Calculated properties

Ce2O3 (P-3m1) was studied in r2SCAN+U, where its electron effective mass m* equals 2.40 mₑ.
Within r2SCAN+rVV10, MnSb₄ (C2/m) is found to have a size of the spin moment per manganese atom with spin-orbit interaction included of 3.82 Bohr magnetons.
Within r2SCAN, K2ZrGe2O6 (C2/m) is found to have a hole effective mass at 2 degrees from the crystallographic c direction of 0.53 mₑ, a m_h* (∥ b) of 1.0 mₑ and a m* of holes at 2° from the normal to (100) of 2.9 mₑ.
Within r2SCAN, Cr₃MnCu₂Se₈ (R3̄m) is found to have a G of 30.3 GPa, a Young's modulus E of 80.6 GPa, a lateral contraction ratio ν of 0.33, a density ρ of 5.75 g cm⁻³, a modulus of hydrostatic compression of 78.2 GPa and an elastic anisotropy (universal index) of 0.01.
Mo₄Nb₅Hf (P4/mmm) was studied in r2SCAN, where its real part ε_1 of the complex permittivity for 633 nm light equals -2.2 and its dielectric loss factor ε″ at 633 nm wavelength equals 26.
CoAu4Zn5 (P4/mmm) was studied in r2SCAN, where its plasma frequency ω_p equals 6.60 eV, its rms band velocity at the Fermi level equals 10.6 ×10⁵ m/s, its λ × ρ_0 equals 12.4 ×10⁻¹⁶ Ω m², its minimum plasma frequency equals 4.75 eV, its maximum plasma frequency equals 7.35 eV and its resistivity–mean free path product along the best axis equals 10.1 ×10⁻¹⁶ Ω m².
GaBrCl (C2/m) was studied in r2SCAN+rVV10 shifted to the HSE06 gap, where its long-wavelength index of refraction equals 1.93, its electronic part of the relative permittivity (ε_el) equals 3.71, its optical constant n at 589 nm equals 1.99, its static electronic birefringence equals 0.186, its birefringence at 589 nm equals 0.222 and its Abbe's number equals 20.
Zn₂Au₃Ag (Cmmm) was studied in r2SCAN (remark: elastically unstable), where its C44 equals 50.5 GPa, its C55 equals 48.2 GPa and its C66 equals -6.8 GPa.
Sr3BiMnO6 (P21/c) was studied in r2SCAN+U, where its average Bader volume of Sr equals 16.6 Å3, its average Bader volume of Bi equals 22.3 Å3, its average Bader volume of Mn equals 7.8 Å3 and its average Bader volume of O equals 14.7 Å3.
Within r2SCAN, Pt₆Ni₅Mo (Immm) is found to have a closest Ni–Pt contact distance of 2.61 Å and a closest Mo–Ni contact distance of 2.65 Å.
AlCr₅ (Cmmm) was studied in HSE06, where its calculated VBM–CBM gap equals 0.0 eV.
SrLaZn4 (P6/mmm) was studied in r2SCAN, where its magnitude of e²qQ/h at the La site equals 26.5 MHz, its highest-frequency La NQR line equals 5.68 MHz, its principal component of the electric field gradient at the zinc site equals 8.10 ×10²¹ V/m², its Zn quadrupolar asymmetry parameter η_Q equals 0.00, its magnitude of e²qQ/h at the Zn site equals 23.9 MHz and its highest-frequency Zn NQR line equals 7.17 MHz.
Within r2SCAN, V₂PdO₆ (C2/m) is found to have an effective electron mass at 18° to the c direction of 0.85 mₑ, an electron effective mass at 18° from the normal to the bc plane of 2.5 mₑ and a m_e* along b of 3.3 mₑ.
SnZn₂Sr₂ (C2/m) was studied in r2SCAN, where its G equals 24.3 GPa, its Young's modulus E equals 59.4 GPa, its lateral contraction ratio ν equals 0.22, its density ρ equals 4.96 g cm⁻³, its modulus of hydrostatic compression equals 35.2 GPa and its elastic anisotropy (universal index) equals 0.25.
LaAg2GaSn (P4/nmm) was studied in r2SCAN, where its L* equals 77, its redness (a*) equals 0.00, its colour coordinate b* equals 5 and its C* equals 5.
Within r2SCAN+rVV10, C₁₂H₁₈Br₂N₂O₂ (P1̄) is found to have a 2p orbital population per N atom (occupied states) of 2.7, an occupied N 2p band centre relative to the VBM of -6.28 eV, a 4p orbital population per Br atom (occupied states) of 5.7 and an occupied Br 4p band centre relative to the VBM of -0.39 eV.
Tb2Ir3Ge5 (Ibam) was studied in r2SCAN, where its reflectivity (450 nm) equals 43 %, its reflectivity (550 nm) equals 42 %, its reflectivity (633 nm) equals 42 % and its reflectivity (650 nm) equals 43 %.
ZrRb₇P₄ (Pmn2₁) was studied in r2SCAN+rVV10, where its magnetic moment on the zirconium atom equals -0.05 Bohr magnetons.
(NS₂)(AsF₆) (dithionitronium hexafluoroarsenate) (C2/m) was studied in r2SCAN+rVV10, where its calculated E_g (direct) equals 2.64 eV.
Li2PaPuSe4 (P2/m) was studied in r2SCAN, where its average volume per atom equals 24 Å³ per atom.
CeCa₂O₄ (Pbam) was studied in r2SCAN, where its m_h* along c equals 4.2 mₑ, its hole effective mass along a equals 4.3 mₑ and its m_h* (∥ b) equals 4.5 mₑ.
Within r2SCAN, Ir₄MgSc₅ (P4/mmm) is found to have a hyperbolic spectral bandwidth Δ(ħω) of 0.00 eV and an absorptive part ε_2 of the interband dielectric function averaged from 800 to 2500 nm of 50.
Within r2SCAN, IrLa₄ (Cmce) is found to have a DOS at E_F with SOC of 0.96 per eV per atom and an E_coh with spin-orbit coupling of 4.72 eV/atom.
Within r2SCAN+rVV10, C₁₆H₈Cl₂N₆NiO₄ (P1̄) is found to have a closest H–Cl contact distance of 2.39 Å.
V (vanadium) (Fddd) was studied in r2SCAN, where its 3d orbital population per V atom (occupied states) equals 4.0 and its centroid of the occupied V 3d PDOS (E_F = 0) equals -1.51 eV.
In₂ZnSc (Ama2) was studied in r2SCAN, where its plasma frequency ω_p equals 4.25 eV, its rms band velocity at the Fermi level equals 6.85 ×10⁵ m/s, its λ × ρ_0 equals 19.6 ×10⁻¹⁶ Ω m², its minimum plasma frequency equals 4.13 eV, its maximum plasma frequency equals 4.33 eV and its resistivity–mean free path product along the best axis equals 18.2 ×10⁻¹⁶ Ω m².
Ti(IO₃)₄ (titanium(IV) iodate) (P1̄) was studied in r2SCAN shifted to the HSE06 gap, where its refractive index at 589 nm in a direction 27° from the b axis equals 2.06, its refractive index at 589 nm at 30° to the c axis equals 2.18 and its index of refraction at 589 nm along a principal axis tilted 21° from a equals 2.30.
Within r2SCAN, ZnCuIrMg₃Y₃ (P6̄) is found to have a g(E_F) of 0.88 per eV per atom.
Within r2SCAN, Y2Ni2In (P4/mbm) is found to have a 4d orbital population per Y atom (occupied states) of 2.2, a centroid of the occupied Y 4d PDOS (E_F = 0) of -2.16 eV, a 3d orbital population per Ni atom (occupied states) of 8.9, a centroid of the occupied Ni 3d PDOS (E_F = 0) of -1.72 eV, a 5s orbital population per In atom (occupied states) of 1.2 and a centroid of the occupied In 5s PDOS (E_F = 0) of -5.94 eV.
Ba2Te3 (I41/amd) was studied in r2SCAN+rVV10, where its principal component of the electric field gradient at the barium site equals 5.31 ×10²¹ V/m², its Ba quadrupolar asymmetry parameter η_Q equals 0.78, its magnitude of e²qQ/h at the Ba site equals 30.3 MHz and its highest-frequency Ba NQR line equals 16.6 MHz.
CrNa₂F₄ (P2₁/c) was studied in r2SCAN+U, where its bulk modulus B_0 equals 51 GPa.
Within r2SCAN, BaRb₂P₂O₇ (R32) is found to have a 4p orbital population per Rb atom (occupied states) of 6.0, an occupied Rb 4p band centre relative to the VBM of -9.42 eV, a 5p orbital population per Ba atom (occupied states) of 5.9, an occupied Ba 5p band centre relative to the VBM of -9.99 eV, a 3p orbital population per P atom (occupied states) of 1.1 and an occupied P 3p band centre relative to the VBM of -4.72 eV.